First-principles data

HSE06 on r2SCAN geometries run on amorphous InGaZnO4 of low density (4.75 g/cm³), O atom (bonded to 1 In, 1 Ga and 1 Zn at 1.84 to 2.09 Å) (the higher in coupling of 2 such), defect-free, quenched sample 2 (remark: such values missed their lab check; a learned potential made the glass) finished: quadrupole coupling C_Q of ¹⁷O = 4.66 MHz
HSE06 on r2SCAN geometries run on In2O3 with an amorphous structure, O atom (bonded to 4 In; 3.35 Å from the defect) at interstitial H (charge -1; as H on metal; nearest metals In at 1.8 Å, In at 1.9 Å, In at 3.2 Å, In at 3.3 Å and In at 3.4 Å) (remark: such values missed their lab check; a learned potential made the glass; usually not the lowest form at this charge; includes a lasting rearrangement of the glass) finished: quadrupole coupling C_Q of ¹⁷O = -4.47 MHz
r2SCAN with semicore states run on amorphous In-Ga-Zn oxide (In:Ga:Zn = 2:1:2), O atom (bonded to 2 In and 1 Zn at 1.90 to 2.08 Å), defect-free, quenched sample 1 (remark: such values missed their lab check; a learned potential made the glass) finished: quadrupole coupling C_Q of ¹⁷O = 5.76 MHz
DFT (r2SCAN) run on amorphous Ga-Zn mixed oxide with a molar Ga-to-Zn ratio of 5:1, O atom (bonded to 3 Ga; 2.91 Å from the defect) at an O vacancy holding one H (charge -1; as H on metal; the missing O was bonded to 3 Ga; nearest metals Ga at 1.5 Å, Ga at 1.7 Å, Ga at 1.9 Å, Ga at 3.3 Å and Ga at 3.5 Å) (remark: such values missed their lab check; a learned potential made the glass; metals trap two of the electrons, and in HSE06 such forms are almost never as stable as charge +1) finished: quadrupole coupling C_Q of ¹⁷O = 5.05 MHz, field-gradient asymmetry η = 0.56